Calculated properties

- Ga₂TiO₅ in Pnma: r2SCAN computed bandgap energy 3.13 eV
- Li2Cu5Zn5 in Pmm2: r2SCAN net spin moment 0.00 μB/atom
- (112̄1)-oriented Hf₂Mo₃Si surface in P6₃/mmc: r2SCAN E_surf 2.52 J m-2
- Cs2RbAg2GaS4 in P21/c: HSE06 computed bandgap energy 3.18 eV